Sc12C5S in C2/m / r2SCAN meta-GGA / intraband plasma frequency: 1.49 eV / rms electron group velocity at EF: 1.97 ×10⁵ m/s / figure of merit ρ0λ: 48.6 ×10⁻¹⁶ Ω m² / ħω_p,min: 0.68 eV / ωp,max: 1.78 eV / ρλ product along the best axis: 35.0 ×10⁻¹⁶ Ω m²